Relaxed structures from a DFT study of N2H4 adsorbed on Rh(111) precovered with 3.0 PF3 per nm²

They can include metastable forms and reference structures, such as a clean host or a free molecule. Learned potentials proposed many of the starting structures, and made any amorphous part.

A slab (F9H4N2P3Rh64), relaxed in rev-vdW-DF2 with the first 32 atoms held:
82
Lattice="10.7803 0 0 -5.3901 9.336 0 0 0 22.5" pbc="T T F"
Rh 0 1.556 6
Rh 2.695 1.556 6
Rh 5.39 1.556 6
Rh 8.085 1.556 6
Rh -1.347 3.89 6
Rh 1.347 3.89 6
Rh 4.043 3.89 6
Rh 6.738 3.89 6
Rh -2.695 6.224 6
Rh 0 6.224 6
Rh 2.695 6.224 6
Rh 5.39 6.224 6
Rh -4.043 8.558 6
Rh -1.348 8.558 6
Rh 1.348 8.558 6
Rh 4.043 8.558 6
Rh 1.347 0.778 8.2
Rh 4.043 0.778 8.2
Rh 6.738 0.778 8.2
Rh 9.433 0.778 8.2
Rh 0 3.112 8.2
Rh 2.695 3.112 8.2
Rh 5.39 3.112 8.2
Rh 8.085 3.112 8.2
Rh -1.347 5.446 8.2
Rh 1.347 5.446 8.2
Rh 4.043 5.446 8.2
Rh 6.738 5.446 8.2
Rh -2.695 7.78 8.2
Rh 0 7.78 8.2
Rh 2.695 7.78 8.2
Rh 5.39 7.78 8.2
Rh 8.081 -0.001 10.373
Rh -1.349 2.342 10.363
Rh 1.344 2.334 10.379
Rh 4.033 2.333 10.357
Rh 6.731 2.356 10.393
Rh -0.01 4.677 10.359
Rh 2.687 4.674 10.362
Rh 5.38 4.676 10.368
Rh 8.076 4.672 10.373
Rh -1.352 7.006 10.37
Rh 1.35 7.003 10.357
Rh 4.053 7.001 10.419
Rh 6.728 7.002 10.376
Rh -2.704 9.331 10.365
Rh 0.001 9.335 10.36
Rh 5.384 9.326 10.38
Rh 5.389 1.532 12.52
Rh -0.022 1.567 12.53
Rh 8.066 1.577 12.521
Rh -1.332 3.864 12.517
Rh 4.012 3.88 12.536
Rh -2.687 6.235 12.542
Rh 2.652 6.239 12.526
Rh -4.053 8.595 12.514
Rh 1.335 8.568 12.52
Rh 2.691 1.548 12.616
Rh 1.325 3.895 12.619
Rh 6.726 3.898 12.618
Rh 0.011 6.22 12.612
Rh 5.402 6.201 12.634
Rh -1.351 8.581 12.612
Rh 4.029 8.573 12.715
P 2.822 3.16 14.423
P -1.449 6.914 14.404
N 6.449 4.392 14.67
N 5.717 5.666 14.688
P 3.954 8.729 14.835
H 5.886 3.673 15.146
H 7.355 4.519 15.144
H 4.819 5.532 15.177
H 6.29 6.372 15.174
F 4.072 2.531 15.298
F 2.88 4.551 15.301
F -1.523 5.517 15.285
F -2.688 7.55 15.291
F 1.715 2.509 15.39
F -0.337 7.556 15.375
F 8.554 0.541 15.578
F 5.309 8.854 15.647
F 3.368 7.51 15.668

A slab (F9H4N2P3Rh64), relaxed in rev-vdW-DF2 with the first 32 atoms held:
82
Lattice="10.7803 0 0 -5.3901 9.336 0 0 0 22.5" pbc="T T F"
Rh 0 1.556 6
Rh 2.695 1.556 6
Rh 5.39 1.556 6
Rh 8.085 1.556 6
Rh -1.347 3.89 6
Rh 1.347 3.89 6
Rh 4.043 3.89 6
Rh 6.738 3.89 6
Rh -2.695 6.224 6
Rh 0 6.224 6
Rh 2.695 6.224 6
Rh 5.39 6.224 6
Rh -4.043 8.558 6
Rh -1.348 8.558 6
Rh 1.348 8.558 6
Rh 4.043 8.558 6
Rh 1.347 0.778 8.2
Rh 4.043 0.778 8.2
Rh 6.738 0.778 8.2
Rh 9.433 0.778 8.2
Rh 0 3.112 8.2
Rh 2.695 3.112 8.2
Rh 5.39 3.112 8.2
Rh 8.085 3.112 8.2
Rh -1.347 5.446 8.2
Rh 1.347 5.446 8.2
Rh 4.043 5.446 8.2
Rh 6.738 5.446 8.2
Rh -2.695 7.78 8.2
Rh 0 7.78 8.2
Rh 2.695 7.78 8.2
Rh 5.39 7.78 8.2
Rh 2.688 4.671 10.349
Rh 2.693 0.011 10.379
Rh 5.391 0.007 10.356
Rh 8.078 0.005 10.377
Rh 10.774 0.005 10.359
Rh 1.34 2.335 10.382
Rh 4.04 2.327 10.37
Rh 6.733 2.349 10.411
Rh 9.422 2.336 10.382
Rh -0.009 4.673 10.378
Rh 5.379 4.66 10.361
Rh 8.073 4.662 10.374
Rh -1.349 7.008 10.366
Rh 1.335 7.004 10.381
Rh 4.044 7 10.392
Rh 6.734 7.004 10.373
Rh -0.006 1.554 12.53
Rh 5.378 1.552 12.521
Rh -1.346 3.896 12.521
Rh 1.339 3.9 12.523
Rh 4 3.9 12.496
Rh 2.689 6.228 12.528
Rh -2.692 6.252 12.494
Rh 4.046 8.549 12.526
Rh -4.057 8.565 12.525
Rh -1.351 8.567 12.527
Rh 1.338 8.564 12.527
Rh 6.712 3.926 12.632
Rh 5.385 6.225 12.609
Rh 2.691 1.56 12.712
Rh 8.087 1.55 12.708
Rh -0.007 6.232 12.714
N 6.399 4.47 14.688
N 5.673 5.752 14.665
P 8.122 1.468 14.823
P 2.753 1.648 14.831
P -0.139 6.213 14.831
H 6.241 6.471 15.131
H 5.829 3.767 15.18
H 7.29 4.598 15.186
H 4.776 5.646 15.158
F 8.769 0.274 15.637
F 6.747 1.519 15.638
F 3.707 2.705 15.576
F 8.814 2.65 15.646
F -1.541 5.936 15.57
F 3.208 0.387 15.678
F 1.452 1.977 15.673
F 0.702 5.173 15.681
F 0.241 7.496 15.677

A slab (F9H4N2P3Rh64), relaxed in rev-vdW-DF2 with the first 32 atoms held:
82
Lattice="10.7803 0 0 -5.3901 9.336 0 0 0 22.5" pbc="T T F"
Rh 0 1.556 6
Rh 2.695 1.556 6
Rh 5.39 1.556 6
Rh 8.085 1.556 6
Rh -1.347 3.89 6
Rh 1.347 3.89 6
Rh 4.043 3.89 6
Rh 6.738 3.89 6
Rh -2.695 6.224 6
Rh 0 6.224 6
Rh 2.695 6.224 6
Rh 5.39 6.224 6
Rh -4.043 8.558 6
Rh -1.348 8.558 6
Rh 1.348 8.558 6
Rh 4.043 8.558 6
Rh 1.347 0.778 8.2
Rh 4.043 0.778 8.2
Rh 6.738 0.778 8.2
Rh 9.433 0.778 8.2
Rh 0 3.112 8.2
Rh 2.695 3.112 8.2
Rh 5.39 3.112 8.2
Rh 8.085 3.112 8.2
Rh -1.347 5.446 8.2
Rh 1.347 5.446 8.2
Rh 4.043 5.446 8.2
Rh 6.738 5.446 8.2
Rh -2.695 7.78 8.2
Rh 0 7.78 8.2
Rh 2.695 7.78 8.2
Rh 5.39 7.78 8.2
Rh 8.081 0 10.373
Rh -1.349 2.341 10.363
Rh 1.344 2.334 10.38
Rh 4.032 2.333 10.357
Rh 6.73 2.354 10.39
Rh -0.01 4.678 10.359
Rh 2.688 4.675 10.361
Rh 5.381 4.677 10.367
Rh 8.077 4.672 10.372
Rh -1.352 7.006 10.37
Rh 1.351 7.003 10.358
Rh 4.053 7.003 10.425
Rh 6.728 7.003 10.376
Rh -2.705 9.332 10.366
Rh 0 9.334 10.359
Rh 5.384 9.325 10.381
Rh 5.389 1.532 12.518
Rh -0.021 1.569 12.527
Rh 8.067 1.578 12.522
Rh -1.331 3.866 12.516
Rh 4.014 3.881 12.533
Rh -2.688 6.235 12.54
Rh 2.652 6.241 12.53
Rh -4.056 8.595 12.518
Rh 1.331 8.566 12.517
Rh 2.691 1.55 12.618
Rh 1.326 3.897 12.62
Rh 6.73 3.893 12.611
Rh 0.009 6.221 12.616
Rh 5.404 6.199 12.631
Rh -1.354 8.583 12.612
Rh 4.027 8.57 12.728
P 2.822 3.193 14.423
P -1.467 6.93 14.404
N 6.458 4.38 14.661
N 5.725 5.651 14.679
P 3.884 8.855 14.835
H 5.896 3.661 15.139
H 7.365 4.509 15.133
H 4.827 5.521 15.165
H 6.293 6.357 15.168
F 4.072 2.564 15.301
F 2.886 4.59 15.294
F -1.541 5.535 15.289
F -2.713 7.565 15.287
F 1.718 2.549 15.394
F -0.36 7.574 15.378
F 8.002 0.168 15.511
F 10.365 0.368 15.598
F 3.957 7.575 15.785

A slab (F9H4N2P3Rh64), relaxed in rev-vdW-DF2 with the first 32 atoms held:
82
Lattice="10.7803 0 0 -5.3901 9.336 0 0 0 22.5" pbc="T T F"
Rh 0 1.556 6
Rh 2.695 1.556 6
Rh 5.39 1.556 6
Rh 8.085 1.556 6
Rh -1.347 3.89 6
Rh 1.347 3.89 6
Rh 4.043 3.89 6
Rh 6.738 3.89 6
Rh -2.695 6.224 6
Rh 0 6.224 6
Rh 2.695 6.224 6
Rh 5.39 6.224 6
Rh -4.043 8.558 6
Rh -1.348 8.558 6
Rh 1.348 8.558 6
Rh 4.043 8.558 6
Rh 1.347 0.778 8.2
Rh 4.043 0.778 8.2
Rh 6.738 0.778 8.2
Rh 9.433 0.778 8.2
Rh 0 3.112 8.2
Rh 2.695 3.112 8.2
Rh 5.39 3.112 8.2
Rh 8.085 3.112 8.2
Rh -1.347 5.446 8.2
Rh 1.347 5.446 8.2
Rh 4.043 5.446 8.2
Rh 6.738 5.446 8.2
Rh -2.695 7.78 8.2
Rh 0 7.78 8.2
Rh 2.695 7.78 8.2
Rh 5.39 7.78 8.2
Rh 2.688 4.67 10.349
Rh 2.694 0.013 10.379
Rh 5.391 0.007 10.357
Rh 8.079 0.003 10.376
Rh 10.774 0.004 10.358
Rh 1.339 2.334 10.381
Rh 4.042 2.328 10.371
Rh 6.738 2.345 10.419
Rh 9.422 2.338 10.383
Rh -0.009 4.672 10.379
Rh 5.38 4.66 10.361
Rh 8.073 4.662 10.373
Rh -1.35 7.008 10.366
Rh 1.334 7.003 10.38
Rh 4.042 6.999 10.389
Rh 6.734 7.003 10.372
Rh -0.002 1.556 12.525
Rh 5.383 1.552 12.526
Rh -1.35 3.892 12.525
Rh 1.338 3.902 12.523
Rh 4 3.899 12.499
Rh 2.689 6.228 12.524
Rh -2.691 6.252 12.499
Rh 4.047 8.547 12.531
Rh -4.056 8.564 12.522
Rh -1.353 8.569 12.526
Rh 1.333 8.56 12.521
Rh 6.713 3.926 12.624
Rh 5.383 6.23 12.601
Rh 8.085 1.548 12.728
Rh 2.692 1.561 12.712
Rh -0.009 6.231 12.716
N 6.399 4.481 14.671
N 5.651 5.748 14.654
P 8.265 1.233 14.82
P 2.754 1.679 14.831
P -0.158 6.23 14.832
H 4.744 5.616 15.121
H 6.19 6.473 15.147
H 5.853 3.766 15.169
H 7.294 4.619 15.159
F 9.675 1.214 15.549
F 2.287 9.277 15.53
F 4.039 2.29 15.578
F 1.686 2.526 15.635
F -1.347 5.442 15.576
F -0.337 7.581 15.638
F 2.656 0.365 15.713
F 1.013 5.636 15.72
F 7.589 2.282 15.832

A slab (F9H4N2P3Rh64), relaxed in rev-vdW-DF2 with the first 32 atoms held:
82
Lattice="10.7803 0 0 -5.3901 9.336 0 0 0 22.5" pbc="T T F"
Rh 0 1.556 6
Rh 2.695 1.556 6
Rh 5.39 1.556 6
Rh 8.085 1.556 6
Rh -1.347 3.89 6
Rh 1.347 3.89 6
Rh 4.043 3.89 6
Rh 6.738 3.89 6
Rh -2.695 6.224 6
Rh 0 6.224 6
Rh 2.695 6.224 6
Rh 5.39 6.224 6
Rh -4.043 8.558 6
Rh -1.348 8.558 6
Rh 1.348 8.558 6
Rh 4.043 8.558 6
Rh 1.347 0.778 8.2
Rh 4.043 0.778 8.2
Rh 6.738 0.778 8.2
Rh 9.433 0.778 8.2
Rh 0 3.112 8.2
Rh 2.695 3.112 8.2
Rh 5.39 3.112 8.2
Rh 8.085 3.112 8.2
Rh -1.347 5.446 8.2
Rh 1.347 5.446 8.2
Rh 4.043 5.446 8.2
Rh 6.738 5.446 8.2
Rh -2.695 7.78 8.2
Rh 0 7.78 8.2
Rh 2.695 7.78 8.2
Rh 5.39 7.78 8.2
Rh 2.694 0.011 10.386
Rh 5.397 0.005 10.357
Rh 8.078 -0.001 10.386
Rh 10.771 0.001 10.362
Rh -1.347 2.335 10.363
Rh 1.343 2.332 10.381
Rh 4.037 2.325 10.369
Rh 6.726 2.347 10.389
Rh -0.005 4.677 10.377
Rh 2.687 4.678 10.352
Rh 5.376 4.664 10.364
Rh 8.073 4.665 10.37
Rh -1.348 7.009 10.366
Rh 1.34 7.003 10.386
Rh 4.04 6.997 10.392
Rh 6.73 7.005 10.376
Rh -0.005 1.567 12.522
Rh 5.377 1.565 12.511
Rh -1.354 3.878 12.52
Rh 1.336 3.899 12.523
Rh 4 3.894 12.494
Rh 2.691 6.205 12.52
Rh -2.691 6.25 12.498
Rh -4.059 8.561 12.526
Rh -1.345 8.565 12.527
Rh 8.085 1.579 12.597
Rh 6.725 3.904 12.612
Rh 5.395 6.214 12.619
Rh 1.335 8.572 12.61
Rh 4.056 8.559 12.611
Rh 2.69 1.558 12.717
Rh -0.011 6.227 12.718
P 8.126 0.04 14.428
N 6.428 4.404 14.668
N 5.671 5.673 14.674
P 2.733 1.684 14.839
P -0.191 6.182 14.838
H 7.328 4.546 15.144
H 4.764 5.527 15.138
H 5.887 3.679 15.158
H 6.203 6.386 15.189
F 6.951 0.72 15.33
F 9.301 0.724 15.316
F 2.744 8.02 15.338
F -1.437 5.439 15.538
F 1.525 2.312 15.64
F 3.883 2.528 15.578
F 2.889 0.376 15.713
F 0.926 5.487 15.713
F -0.315 7.513 15.676
